Simulation summary

DFT (PBEsol) run on C at the Σ5 (210)[001] symmetric tilt grain boundary in fcc Rh, 1.24 solute atoms per nm² (remark: the same calculation in r2SCAN missed its lab check) finished: segregation energy at the most stable site, relative to the most stable site in bulk Rh (negative = bound) = -1.09 eV